First-principles data

GGA-PBEsol predicts that polar Pca2₁ HfO₂ with cation-site fractions of 3.12% Ba and 3.12% Mo (stress-free, one quasi-random Hf30BaMoO64 cell, single domain, axis 1 the long one and 3 along the polarization as counted from fluorite) (remark: not checked against measurements; uncertain, as one strain is very soft) has a piezoelectric charge constant d31 of -6.5 pm/V, a piezoelectric charge constant d32 of -1.2 pm/V, a piezoelectric charge constant d15 of -3.5 pm/V and a piezoelectric charge constant d24 of 9.4 pm/V.